## CH3C(CH2)OH(ads) → CH3C(CH)OH(ads) + H(ads) on Al/Cu-terminated η2-CuAl(001) in the b < c < a axis setting
harmonic transition-state theory on RPBE//rev-vdW-DF2 results
log10 k_fwd (s⁻¹) at 200 °C: 0.6
log10 k_fwd (s⁻¹) at 300 °C: 2.9
log10 k_fwd (s⁻¹) at 400 °C: 4.6
log10(k_rev/s⁻¹) at 300 °C, per site at unit coverages: 5.4
log10 of the probability of reaction per surface impingement from the gas at 300 °C: -8.8

## CH3OH* on Ir(211) at an EtCp precoverage of 1.6 nm⁻², 1.82 nm² cell
optB88-vdW//rev-vdW-DF2 results
remark: the same calculation in rev-vdW-DF2 missed its lab check on clean surfaces
adsorption energy, with more negative values meaning stronger binding: -0.82 eV

## amorphous In-Ga-Zn oxide (In:Ga:Zn = 3:2:1), O atom (bonded to 2 In, 1 Ga and 1 Zn; 3.88 Å from the defect) at an O vacancy holding two H (charge +2; as one H on metal and a hydroxyl; the missing O was bonded to 2 In, 1 Ga and 1 Zn; nearest metals Zn at 1.8 Å, Ga at 1.9 Å, In at 2.8 Å, In at 2.8 Å and In at 3.2 Å)
r²SCAN results
remark: not checked against measurements; a learned potential made the glass; without the cell's charged background, about 0.2 eV higher per unit of positive charge; with the core hole its sign may differ
initial-state O 1s core-level binding energy shift relative to the O average in the defect-free film: 0.28 eV
defect-induced initial-state shift in the O 1s binding energy of the same atom: 0.29 eV

## rock-salt MgO, Na-N pair (Na_Mg–N_O), charge +3, spin 1/2, about C1 symmetry, nucleus: O with 1 N at 1.37 Å and 6 Mg at 2.18 to 2.47 Å, 1.37 Å from the atom with the most spin
HSE06 results
isotropic ¹⁷O hyperfine constant A_iso: -16.3 MHz
uniaxial hyperfine constant b of the oxygen-17 nucleus (A∥ = a + 2b): -28.1 MHz
eQV_zz/h at the ¹⁷O nucleus: -12.6 MHz
EFG asymmetry parameter η: 0.34
atomic spin population (Voronoi partitioning): 0.147 electrons
Ns↑ − Ns↓ in the atom's PAW sphere: 0.003 electrons

## W(110) (clean surface), ordered monolayer of C6H6O (R-OH → RO* + ½ H2, R = phenyl), 3.54 molecules per nm², 1 per cell
rev-vdW-DF2 results
remark: this kind of calculation missed its lab check; such tilts were far too large
θ_tilt of the chains (vs surface normal): 74 deg

## silicon (100)-(2×1) surface whose dimers each carry one NH2 and one H, with NH2 always on the same side of the row, etch step (*Si)2(*SiH)Si(NH2) + HF(g) + H2O(g) → (*Si)2SiF(NH2) + *SiH2 + H2O(g) (HF breaking the Si-Si dimer bond, with H2O as the proton's relay), 1.18 nm² cell
transition-state theory on r2SCAN+rVV10 results
remark: this method missed its lab check on barriers
base-10 logarithm of the first-order rate constant in s⁻¹ for reaction of the adsorbed reactant at 25 °C: -20.1
base-10 logarithm of the first-order rate constant in s⁻¹ for reaction of the adsorbed reactant at 250 °C: -5.9

## a rearranged form of fluorinated rutile TiO2(110), with terminal F and bridging F, after replacing 2.6 O per nm² by 2 F each, 1.15 nm² cell
HSE06//r2SCAN+rVV10 results
remark: a rebuilt layer, which a real surface needn't reach; sensitive to the slab's thickness
vacuum-referenced VBM of the slab's upper half: -10.05 eV
lowest unoccupied state in the upper half of the slab, referenced to the vacuum level: -5.59 eV

## a-GaZnO (Ga:Zn = 1:5), O atom (of those within 4 Å) whose 1s level changes most at an O vacancy holding one H (charge +1)
r2SCAN ΔSCF results
remark: not checked against measurements; a learned potential made the glass; without the cell's charged background, about 0.2 eV higher per unit of positive charge; some sites include a lasting rearrangement of the glass
O 1s core-level shift (CLS) averaged over 22 sites and referenced to the mean O binding energy in the defect-free film: 0.14 eV
lowest O 1s core-level shift among 22 sites, relative to the mean O 1s binding energy of the defect-free film: -0.63 eV
highest of 22 site-resolved oxygen 1s binding-energy shifts, with the oxygen mean in the defect-free film taken as zero: 0.93 eV
average O 1s BE shift for the 7 sites with 1 Ga and 2 Zn nearest neighbors (vs. the O mean in the defect-free film): -0.10 eV
average O 1s BE shift for the 7 sites with 1 Ga and 3 Zn nearest neighbors (vs. the O mean in the defect-free film): 0.61 eV
O 1s BE shift vs. the defect-free film's O mean (average of the 4 sites with 3 Zn as bonded neighbors): -0.48 eV

## baddeleyite-type HfO2, vacancy-S pair (V_O–S_O), in its lowest form at each charge
r²SCAN results
remark: not checked against measurements
relaxation volume at charge +1, Fermi level at the top of the valence band: 2.2 Å³
ΔV_rel (q = +1, EF = EC): 3.1 Å³

## 4H-SiC [P63mc, #186], Ti-Be pair (Ti_Si–Be_Si), 4H polytype, charge -1, spin 1/2, on the hexagonal site of Si and the quasi-cubic site of Si, about C1 symmetry, nucleus: Si with 4 C at 1.86 to 1.90 Å, 1.86 Å from the atom with the most spin, the 2nd highest in isotropic coupling's size of 3 such
r2SCAN on HSE06 geometries results
remark: the isotropic part lacks core polarization
isotropic hyperfine interaction with the ²⁹Si nucleus: 24.9 MHz
anisotropic HF interaction constant b for ²⁹Si (defined by A∥ = a + 2b): 0.63 MHz

## amorphous mixed oxide of indium, gallium and zinc in the atomic proportions 1:4:1, In atom (with a share of the trapped electrons; neighbours O at 2.14, 2.19, 2.25 and 2.58 Å; H at 2.10 Å; nearest metal Ga at 2.63 Å; 1.72 Å from the defect) at an O vacancy holding one H (charge -1; as H on metal; the missing O was bonded to 1 In and 2 Ga; nearest metals In at 1.7 Å, Ga at 1.9 Å, Ga at 1.9 Å, Ga at 3.2 Å and Ga at 3.6 Å)
HSE06 on r2SCAN geometries results
remark: such values missed their lab check, which had only other elements; a learned potential made the glass; metals trap two of the electrons, and in HSE06 such forms are almost never as stable as charge +1
¹¹⁵In C_Q: 232 MHz
EFG asymmetry parameter η: 0.68

## sinoite (Si2N2O), P-C pair (P_Si–C_N), charge +1, spin 1/2, about C1 symmetry, nucleus: N with 3 Si at 1.71 to 1.74 Å, 2.84 Å from the atom with the most spin
HSE06 results
smallest-magnitude principal value of the ¹⁴N hyperfine tensor: 3.85 MHz
intermediate-magnitude principal value of the ¹⁴N hyperfine tensor: 3.91 MHz
largest-magnitude principal value of the ¹⁴N hyperfine tensor: 8.93 MHz
core-polarization contribution to the ¹⁴N isotropic hyperfine coupling constant: -1.48 MHz

## clean InAs(110), etch step Br2(g) → Br (on 1 As) + Br (on 1 In) (Br2 breaking its Br-Br bond), 1.57 nm² cell
r2SCAN+rVV10 results
zero-point vibrational energy (ZPVE) correction to the pre-reaction adsorption energy: 0.01 eV
ZPE correction to the reaction energy (separated reactants → product): 0.02 eV

## amorphous mixed oxide of indium, gallium and zinc in the atomic proportions 2:3:1, O atom (neighbours Ga at 1.85 Å (which has 4 O), In at 2.09 Å (5 O), In at 2.14 Å (4 O); 2.57 Å from the defect) at an O vacancy (charge +2; the missing O was bonded to 3 In; nearest metals In at 2.2 Å, In at 2.4 Å, In at 2.7 Å, Ga at 2.8 Å and Zn at 3.3 Å)
HSE06 on r2SCAN geometries results
remark: such values missed their lab check; a learned potential made the glass
C_Q(¹⁷O): 6.51 MHz
EFG asymmetry parameter η: 0.41

## rock-salt AlN with 12.5% of the cations replaced by Mg and 4.17% of the N atoms removed for charge neutrality, stress-free, one quasi-random Al42Mg6N46 cell
LDA results
remark: the same calculation in r2SCAN+rVV10 missed its lab check
total energy difference with respect to the wurtzite phase: 106.4 meV per formula unit

## paratellurite (TeO2), substitutional Er on the Te site
DD-RSH-CAM results
remark: a further charge may be stable; this method missed its lab check
q_max (stable charge states): 3 e
lowest stable net charge: -1 e

## the gas-phase dissociative ionization e⁻ + YCp2Br → YCpBr⁺ + Cp + 2 e⁻
PBE0-D3(BJ)//ωB97X-D3(BJ) results
remark: not checked against measurements
thermochemical threshold Eth(0 K): 10.02 eV

## [Ce(H2O)8]³⁺ + CH4N2O ⇌ [Ce(CH4N2O)(H2O)7]³⁺ + H2O in water, ligand, in any protonation state: urea
ωB97M-V/SMD//B3LYP-D4 with no outer waters results
remark: this method missed its lab check; the method's mean absolute error on like measurements is 9.3 log units
log K for binding at 25 °C: 0.8
standard free energy of reaction (ΔG°_r, 25 °C): -4.6 kJ/mol

## five-coordinate site of GaF3(01-12), ligand transfer F* + B(CH3)3 → CH3* + BF(CH3)2, which hands CH3 to a top Ga atom (originally bonded to 5 F), 2.01 nm² cell
HSE06-D3(BJ)//r2SCAN+rVV10 results
remark: r2SCAN+rVV10 missed its lab check on barriers; a lower path may exist; a more strongly bound state lies off this path
effective activation energy Ea,eff (largest uphill climb from any state to a later one, desorption included): 0.98 eV

## SiO2(101) (α-cristobalite, 4.9 single silanols/nm²), band of the Si-O stretch of OH bonded to Si (mixed with the wag of SiH2 bonded to N and O; the lower in wavenumber of 2 such; 2 modes per cell) at the reacting site after the step O-SiMe3* + SiH2(NEt2)2 → O-SiH2(NEt2)* + SiMe3(NEt2) (earlier: SiMe3(NMe2) binds at O-H and loses NMe2 as HNMe2), 1.6 nm² cell
r2SCAN+rVV10 results
remark: not checked against measurements; the product may have lower forms
infrared intensity per cell for polarization perpendicular to the surface: 62 km/mol

## (111)-oriented germanium in which every top surface atom carries one H atom, etch step (*Ge)GeHF2 + HF(g) → *GeH + GeHF3(g) (HF breaking the last Ge-Ge back bond), 1.25 nm² cell
rev-vdW-DF2//r2SCAN+rVV10 results
remark: not checked against measurements
adsorption energy E_ads before reaction (negative = exothermic): -0.34 eV
energy of reaction for infinitely separated reactants and products: 0.16 eV
reaction energy from separated reactants to adsorbed products: -0.03 eV
desorption energy of the gas-phase product: 0.19 eV

## hydroxylated ZnO(0001) (wurtzite) with 5.6 μ-OH per nm², reaction O-H* + O-ZnCl* → (O)2Zn* + HCl (later ligand exchange; following O-H* + ZnCl2 → O-ZnCl* + HCl; the grafted Zn is bonded to one O and one OH of the surface), 1.08 nm² cell
HSE06-D3(BJ)//r2SCAN+rVV10 results
remark: the polar slab has an unscreened field; the saddle may be that of another motion
calculated thin-slab band gap including surface states at the transition state: 2.66 eV

## clean RuO2(110), ordered monolayer of the carboxylic acid C9H18O2 (R-COOH → RCOO* + H*, R = octyl, H* on a surface anion), 3.4 molecules per nm², 2 per cell
r2SCAN+rVV10 on rev-vdW-DF2 geometries results
remark: this kind of calculation missed its lab check; r2SCAN+rVV10's magnetism here may be an artefact; such changes were mostly too negative; without spin, though the layer may be magnetic
WF shift vs. uncoated substrate: -0.75 eV

## interstitial S at the asymmetric 52.2° grain boundary (3 -4 0)/(2 -11 10) (Σ75) in bcc Mo, site ranked 49 of 93 from the most stable by a learned potential, 0.67 solute atoms per nm²
RPBE results
remark: not checked against measurements
solute segregation energy with respect to the most stable solute site in bulk Mo (negative for attraction): -0.62 eV